Calculated properties

| compound | symmetry | system | method | remark | mean electron effective mass [m_e] | expt. |
|---|---|---|---|---|---|---|
| Al1 Ga1 N2 | No. 156 | +2% (0001) biaxial strain | WC | - | 0.23 | - |
| SnZrO3 | P4mm | - | rVV10 | - | 0.35 | - |
| aluminum vanadate | No. 119 | - | PBE | doubtful | 0.44 | - |
| Ga1 N3 Sc2 | No. 156 | - | PBEsol | - | 0.31 | - |
| Ba1 Bi4 Mg4 Sr1 | No. 164 | +2.4% strain applied along the [1-100] axis | PBEsol | doubtful: the gap is so narrow that the bands may be inverted | 0.03 | - |
| Al2 Ga3 N5 | No. 160 | biaxially strained by +1.5% in the (0001) plane, cell otherwise fixed | r2SCAN+rVV10 | - | 0.22 | - |
| greenockite (cadmium sulfide) | - | - | PBEsol | - | 0.12 | electron mass = 0.2 m_e (300 K) |
| cristobalite-type BPO4 | I-4 | +0.8% biaxial strain in the (001) plane | mBJ | - | 0.69 | - |
| Ge2 Se1 Te1 | - | 2D sheet, biaxially strained in plane by +3% | rev-vdW-DF2 | - | 0.26 | - |
| Be2 Cd4 S3 Se3 | No. 156 | - | PBEsol | - | 0.14 | - |
| Al2 Ca1 Hf1 O6 | No. 123 | - | r2SCAN | - | 0.60 | - |
| Al2 Ga3 Sb5 | No. 160 | P = 3 GPa | PBE | - | 0.03 | - |
| natrite (sodium carbonate) | - | - | PBE | - | 0.61 | - |
| Al2 As1 Ga1 N2 | No. 4 | - | vdW-DF-cx | - | 0.18 | - |
| In4 S1 Se3 | No. 156 | - | PBEsol+D3(BJ) | - | 0.09 | - |
| Cd2 Se1 Te4 Zn3 | No. 160 | -0.8% strain applied along the [1-100] axis | LDA | - | 0.06 | - |